DFT results

When In2C3N6 (space group C2/m) is calculated with PBEsol, the lowest zone-centre optic mode frequency (negative when imaginary) is 82.53 cm-1. When Zr2TaNbGe2 (space group P-4m2) is calculated with PBEsol, the lowest zone-centre optic mode frequency (negative when imaginary) is 116.3 cm-1, the phonon-induced electrical resistivity parallel to the basal plane at 300 K is 14.59 μΩ-cm, the phonon-limited electrical resistivity ρ_c at 300 K is 39.83 μΩ-cm, the e-ph coupling constant is 0.242 and the electron mean free path λ (300 K) is 10.72 nm. When HgP2 (space group No. 33) (-1.5% [001] uniaxial strain) is calculated with PBEsol, the lowest zone-centre optic mode frequency (negative when imaginary) is 41.62 cm-1, the one-third of the trace of the high-frequency dielectric tensor is 13.30 and the long-wavelength index of refraction (isotropic average) is 3.647. When Tl2HgSiSe4 (space group No. 121) is calculated with HSE06, the lowest zone-centre optic mode frequency (negative when imaginary) is 14.05 cm-1. When Pb2GaNbO6 (space group No. 87) is calculated with HSE06, the lowest zone-centre optic mode frequency (negative when imaginary) is -58.79 cm-1. When LuMo5 (space group No. 123) (+0.5% [100] uniaxial strain) is calculated with HSE06, the lowest zone-centre optic mode frequency (negative when imaginary) is 59.15 cm-1. We ran PBEsol on Cd4ZnS4Te (space group No. 119) and found that its lowest zone-centre optic mode frequency (negative when imaginary) is 28.27 cm-1, its isotropic average of the lattice thermal conductivity tensor at 300 K is 3.522 W/(m·K), its phonon thermal conductivity perpendicular to the c-axis at 300 K is 4.269 W/(m·K) and its isotopically pure lattice thermal conductivity κ_pure at 300 K, averaged over x, y and z is 3.604 W/(m·K). We ran HSE06 on LaSc2Ga3 (space group P4/mmm) and found that its lowest zone-centre optic mode frequency (negative when imaginary) is 77.20 cm-1. When YbNi4Cd (space group F-43m) (-2% biaxial strain in the (111) plane) is calculated with r2SCAN, the lowest zone-centre optic mode frequency (negative when imaginary) is 126.4 cm-1. When L1₂-ordered Pt3Ag (+0.8% [001] uniaxial strain) is calculated with HSE06, the lowest zone-centre optic mode frequency (negative when imaginary) is 123.2 cm-1. When CdSnPAs (space group No. 24) ((100) in-plane biaxial strain of +2%) is calculated with PBEsol, the lowest zone-centre optic mode frequency (negative when imaginary) is 50.24 cm-1. When ordered In0.5Al0.5P (space group No. 25) is calculated with r2SCAN, the lowest zone-centre optic mode frequency (negative when imaginary) is 55.55 cm-1, the isotropic average of the lattice thermal conductivity tensor at 300 K is 27.77 W/(m·K) and the isotopically pure lattice thermal conductivity κ_pure at 300 K, averaged over x, y and z is 27.84 W/(m·K).